compound  space group  system  method  remark  phonon thermal conductivity at room temperature with the defect's mass mismatch but unchanged force constants [W/m-K]  κL (300 K, defect IFC perturbation only) [W/m-K]
wurtzite AlN  P63mc  Sc on Al's site, neutral, 1e20 defects/cm³, averaged over directions  HSE06 (partly with r2SCAN force constants) + T-matrix and Boltzmann transport  the same calculation in r2SCAN missed its lab check  269  238